{"compound": "bulk solid phase of ScF3", "space_group": "Pm-3m", "system": "etch reaction ScF3(s) + 2 CH4(g) → ScF(CH3)2(g) + 2 HF(g)", "method": "r²SCAN+rVV10", "overall energy of reaction per atom etched [eV]": 9.14}
{"compound": "diamond cubic Si", "space_group": "Fd-3m", "system": "Ga on Si's site next to N on Si's site, charge 0, atom: N with 3 Si at 1.87 to 1.88 Å, part of the defect", "method": "PBEsol ΔSCF on r²SCAN geometries", "remark": "such values missed their lab check; one k-point can split like atoms by about 0.3 eV", "N 1s core-level binding energy shift relative to substitutional N on the Si site in charge state -1 [eV]": 0.82}
{"compound": "bilayer α-In2Se3 with AbBcA BaCcB stacking (tetrahedral sides facing away from each other)", "system": "strain: -2% biaxial, stacking order: bottom → top, anions: uppercase", "method": "rev-vdW-DF2", "remark": "not checked against measurements; a layer's own planes slip at some shifts, so it may keep its form only by symmetry", "Δφ (electrostatic potential in vacuum, above minus below) [mV]": 27.6, "rigid-layer shear (C) mode frequency [cm^-1]": 12.2, "rigid-layer compressional mode frequency [cm^-1]": 21.3, "average electrostatic potential at the top-layer atoms relative to the bottom-layer atoms [mV]": 28.1}
{"compound": "Bi impurity at the Σ5 (310)[001] symmetric tilt grain boundary in face-centered cubic Au", "system": "Γ = 1/0.54 atoms/nm²", "method": "RPBE", "remark": "the same calculation in r2SCAN missed its lab check", "E_seg at the most favorable segregation site, relative to a substitutional site in bulk Au (negative if bound) [eV]": -0.76}
{"compound": "amorphous InGaZnO4 quenched at 270 K/ps", "system": "Zn atom (bonded to 5 O at 1.99 to 2.21 Å), quenched sample no. 2, free of defects", "method": "LAK on r²SCAN geometries", "remark": "such values missed their lab check; a learned potential made the glass", "C_Q (e²qQ/h) of ⁶⁷Zn [MHz]": -19.1}
{"compound": "a-SiO2 surface with an areal OH density of 4.1 × 10¹⁴ cm⁻²", "system": "reaction O-H* + GaMe3 → O-GaMe2* + CH4 (first ligand exchange), A_cell = 1.45 nm²", "method": "rev-vdW-DF2//r²SCAN+rVV10", "remark": "r2SCAN+rVV10 missed its lab check on barriers; one patch of a glass that a learned potential made", "reaction barrier with respect to the adsorbed initial state [eV]": 0.28, "E(TS) − E(separated reactants) [eV]": -0.38, "E_a,rev (from adsorbed products) [eV]": 1.32, "effective activation barrier E_eff (maximum height of any state above any preceding state, desorption included) [eV]": 0.28}
{"compound": "vacuum-separated Hf0.5Zr0.5O2 (111) slab containing 5 cation planes and constructed from the non-centrosymmetric orthorhombic structure (space group Pca2_1)", "system": "polar axis: c, ordering: alternate Hf and Zr planes, adsorbate loading per face: 4 HF per 45 Å²", "method": "LDA on r²SCAN+rVV10 geometries", "remark": "not checked against measurements; includes the effect of the field from its faces' net charge", "slab energy in excess of the bulk crystal and free HF at 0 K, divided by the total area of both surfaces [J/m²]": -1.024, "relative energy ΔE taking the bulk m-phase (P21/c) and isolated HF at 0 K as zero [meV per cation]": -246.8, "ΔE_ads per HF vs. the bare slab (exothermic if negative) [eV]": -1.851}
{"compound": "hydroxylated monoclinic ZrO2(-111) facet bearing 4.5 bridging OH groups per square nanometer", "system": "reaction O-H* + Hf(NMe2)4 → O-Hf(NMe2)3* + HNMe2 (Hf(NMe2)4 = tetrakis(dimethylamido)hafnium) at a full inhibitor layer of (dimethylamino)trimethylsilane (bound by SiMe3(NMe2) + H* → SiC3H9* + C2H7N; 3.0 per nm²), in-plane cell area 1.33 nm²", "method": "rev-vdW-DF2//r²SCAN+rVV10", "remark": "not checked against measurements; from a constrained structure, not a true saddle", "transition-state energy referenced to the reactants at infinite separation [eV]": 3.48, "reaction barrier from the adsorbed state [eV]": 4.10, "inhibitor-induced shift in transition-state energy (inhibited minus uninhibited surface, each at its best site) [eV]": 5.36}
{"compound": "substitutional Br atom in the topmost atomic layer of the stepped Mo(321) surface", "system": "Br does not stay on-site when relaxed", "method": "BEEF-vdW on rescaled rev-vdW-DF2 geometries", "remark": "the same calculation in rev-vdW-DF2 missed its lab check on pure metals", "formation energy of substitutional Br on the Mo site relative to HBr(g) − 1/2 H2(g) and Mo(s) [eV]": -2.12, "impurity segregation energy, E(this site) − E(same site type 4.0 Å deep) [eV]": -6.01}
{"compound": "Co(CO)4* fragmentation step giving Co(CO)3* + CO* on a CoAl(110) slab with an Al/Co mixed termination", "method": "r²SCAN+rVV10//rev-vdW-DF2", "remark": "this method puts whole depositions too far uphill; the slab's lower magnetic state isn't used", "surface reaction energy ΔE, each adsorbate in its own cell [eV]": -0.96}
{"compound": "a Si dangling bond (backed by three C) near the interface of SiO2 on the polar faces of 4H-SiC", "system": "0.8 Å into the 4H-SiC from interface 1, the Si face, (0001), of 4H-SiC against SiO2, total charge 0, reaction: Si-H → bare Si + H in a nearby bond", "method": "r²SCAN + harmonic transition-state theory", "remark": "one path at one site in one model; the bonds that change differ from those named; a lower spin state wasn't relaxed; only H's modes are counted, with one too many at the saddle; no tunnelling; the same calculation in HSE06 missed its lab check", "kinetic isotope effect on the reverse rate constant, k_H/k_D, at 125 °C": 1.2, "kinetic isotope effect on the reverse rate constant, k_H/k_D, at 400 °C": 1.1}
{"compound": "hexagonal ZnO (P63mc) with H substituting for 2.78% of the O atoms (1.2×10²¹ cm⁻³)", "system": "neutral dopants in a periodic supercell, lattice constants fixed at the undoped r2SCAN values, 3m site symmetry, without SOC", "method": "TASK on r²SCAN geometries", "remark": "the same calculation in HSE06 missed its lab check; another form is close in energy, and other methods may prefer it", "calculated Δ(E_C − E_V) on doping for the host-like band edges [eV]": 0.150}
{"compound": "Ir", "space_group": "Fm-3m, no. 225", "system": "freestanding 0.77 nm thick membrane with (100) surface orientation, made, 4 layers of atoms, upper face decorated with ordered fluorine adatoms (6.7 nm⁻²), J ∥ [011], T = 300 K", "method": "PBEsol on rescaled r²SCAN geometries", "remark": "not checked against measurements", "ballistic conductance per width G/W at -0.2 eV relative to the Fermi level [G₀/nm]": 14.3, "ballistic conductance per width G/W at -0.1 eV relative to the Fermi level [G₀/nm]": 14.5, "ballistic conductance per width G/W at +0.1 eV relative to the Fermi level [G₀/nm]": 13.7, "ballistic conductance per width G/W at +0.2 eV relative to the Fermi level [G₀/nm]": 12.2}
{"compound": "gas-phase fragmentation of the MoClBr⁻ anion to MoCl⁻ and atomic bromine", "method": "ωB97M-V//ωB97X-D3(BJ)", "remark": "not checked against measurements; a ground state's spin is unsure", "D(0 K) [eV]": 4.61}
{"compound": "Re", "space_group": "P63/mmc", "system": "dissolved Ti", "method": "optB86b-vdW on r²SCAN geometries", "remark": "the same calculation in r2SCAN missed its lab check on differences between solutes", "equilibrium activation enthalpy of vacancy-assisted diffusion, with its most stable site as the zero of energy [eV]": 4.76}
{"compound": "amorphous In-Ga-Zn-O (In:Ga:Zn = 2:1:1)", "system": "O atom (bonded to 3 Ga; 3.30 Å from the defect) at an O vacancy holding one H (charge -1; as H on metal; the missing O was bonded to 1 Ga and 2 Zn; nearest metals Zn at 1.6 Å, Ga at 1.6 Å, Zn at 2.2 Å, Zn at 2.6 Å and In at 3.3 Å)", "method": "r2SCAN", "remark": "such values missed their lab check; a learned potential made the glass; the structure isn't a minimum in HSE06; it may ionize in a larger cell; metals trap two of the electrons, and in HSE06 such forms are almost never as stable as charge +1", "¹⁷O C_Q [MHz]": 4.36, "asymmetry η_Q of the quadrupole coupling tensor": 0.58}
{"compound": "zinc-blende SeZn", "system": "Mg interstitial", "method": "DD-RSH-CAM + a hydrogenic model with r²SCAN's band mass", "remark": "a lower state may be missing; this method missed its lab check", "(+2/+1) level relative to the valence band maximum [eV]": 3.00, "(+2/+1) level's depth below the conduction band minimum [eV]": 0.08, "(+1/0) level relative to the valence band maximum [eV]": 3.06, "(+1/0) level's depth below the conduction band minimum [eV]": 0.02}
{"compound": "gaseous ZnMe(dmp)", "system": "name: (3-dimethylaminopropyl)(methyl)zinc", "method": "PBE0-D3(BJ)//ωB97X-D3(BJ)", "remark": "not checked against measurements", "vertical ionisation energy (VIE) [eV]": 7.96, "IP_ad [eV]": 7.06}
{"compound": "first intermediate in the aqueous cleavage of the Si-Sn bond of Si(OH)3-SnH3 (a cluster model of SiGeSn) by water", "system": "3 further explicit waters, in pure water, associative path; at this point: adduct", "method": "B3LYP-D4/C-PCM", "silicon–tin separation along the bond to the leaving group [angstrom]": 2.764}
{"compound": "HN(CH3)2 on Al/Ir-terminated IrAl(110)", "method": "optB88-vdW//rev-vdW-DF2", "remark": "the same calculation in rev-vdW-DF2 missed its lab check", "energy of adsorption (negative = exothermic) [eV]": -1.26, "formation energy w.r.t. CH4(g) + NH3(g) + H2(g) [eV]": 0.62}
{"compound": "the reaction NH3* + O* → NH2* + OH* on Ru(0001) precovered with 5.9 O per nm²", "system": "1.02 nm² cell", "method": "rev-vdW-DF2", "N–H distance in the transition state, breaking bond [angstrom]": 2.28, "forming H-O bond distance at the TS [angstrom]": 0.99, "imaginary frequency of the transition state (magnitude, rigid slab) [cm^-1]": 129, "Q_ads^TS (Bader, net) [e]": -0.70, "ZPE difference between transition state and initial state [eV]": -0.10}
{"compound": "NiSi2-on-NiSi2(111) thermal ALD (Si termination, (TMEDA)NiCl2 first, SiH2I2 second)", "system": "doses: 10 Pa for 2 s then 100 Pa for 10 s, with 5 s purges, tmeda: tetramethylethylenediamine", "method": "a mean-field microkinetic model on r²SCAN+rVV10//rev-vdW-DF2 (worse than guessing on published processes)", "remark": "this model missed its lab check; growth from the precursor alone may be false; the model has no sink for the precursor's carbon, so any that stays limits growth; the precursor may be bound too weakly, as this method favours another spin; saturation is unsure, as dense layers rebuild the surface; no growth of NiSi2; that may be false, as this functional puts deposition too far uphill", "net Ni GPC at 200 °C [atoms/nm²]": 0.00, "net Si GPC at 200 °C [atoms/nm²]": 0.00, "net Ni GPC at 300 °C [atoms/nm²]": 0.040, "net Si GPC at 300 °C [atoms/nm²]": 0.020}
{"compound": "gaseous CH3CCC(CH3)O", "system": "10 Pa in 100 Pa N2", "method": "unimolecular rate theory on ωB97M-V//PBE0-D3(BJ)", "remark": "this method missed its lab check on main-group rates; faster routes may be missing", "log10 of an upper bound on the total one-step unimolecular decomposition rate in s⁻¹ at 100 °C": -31.9, "log10 of an upper bound on the total one-step unimolecular decomposition rate in s⁻¹ at 200 °C": -21.2, "log10 of an upper bound on the total one-step unimolecular decomposition rate in s⁻¹ at 300 °C": -14.2, "log10 of an upper bound on the total one-step unimolecular decomposition rate in s⁻¹ at 400 °C": -9.4, "lower-limit temperature for total one-step unimolecular decomposition at 0.01 s⁻¹ [°C]": 640}
{"compound": "4H-Ag", "space_group": "P6_3/mmc, no. 194", "system": "geometry optimized at the r²SCAN level", "method": "HSE06", "areal ballistic conductance for transport normal to the (0001) plane [×10¹⁵ S/m²]": 0.849, "areal ballistic conductance for transport normal to the (10-10) plane [×10¹⁵ S/m²]": 0.853, "areal ballistic conductance for transport normal to the (11-20) plane [×10¹⁵ S/m²]": 0.908, "areal ballistic conductance for transport normal to the (10-11) plane [×10¹⁵ S/m²]": 0.856}